Computed values

| Formula | Symmetry | System | Method | Remark | Result |
|---|---|---|---|---|---|
| restructured hydroxylated hexagonal La₂O₃(0001) carrying OH, following ligand exchange of 5.0 OH nm⁻² for Cl | - | surface unit cell of 1.20 nm² | RPBE//r2SCAN+rVV10 | a rebuilt layer, which a real surface needn't reach | vacuum-level shift ΔE_vac from the unmodified surface, with the slab-interior potential as reference 2.10 eV |
| interstitial C at the (10 6̄ 4̄ 1)/(8 6̄ 2̄ 9̄) asymmetric grain boundary (70°) of hcp Ru | - | rank 69 among 94 sites, lowest MLIP energy first, solute density 0.99 nm⁻² | PBEsol | not checked against measurements | impurity segregation energy from the most stable site in the ruthenium bulk (negative if the impurity is bound) -0.01 eV |
| monoclinic InGaZnO₄ (IGZO) | P2/m | W_In-V_In pair, Ga and Zn ordered in rows, charge +1, spin 1/2, on the In site with 6 O at a mean 2.19 Å and the In site with 6 O at a mean 2.19 Å, about C1 symmetry, nucleus: W with 6 O at 1.80 to 2.17 Å, part of the defect, 5.23 Å from the atom with the most spin | DD-PBE0 on HSE06 geometries | - | ∫(ρ↑ − ρ↓) dV over the atom's Voronoi cell 0.000 electrons |
| Si(111) surface with each topmost Si atom capped by one CH₃ | - | B atom (in BF2; bonded to 2 F, and to C of the surface) of reacted BF3 (split into CH3BF2 (with CH3 from the slab, with no bond to the surface) and F (on Si)), adsorbed at a surface density of 0.87 × 10¹⁴ per cm² | r2SCAN ΔSCF on r2SCAN+rVV10 geometries | not checked against measurements; other products may be lower; less sure, as electrons probably drifted into a level that the hole pulls down | shift in B 1s core ionisation energy relative to boron attached to 3 F in BF₃ gas -4.52 eV; final-state effect on the B 1s core-electron binding energy shift from B bonded to 3 F in gaseous BF₃ -2.21 eV |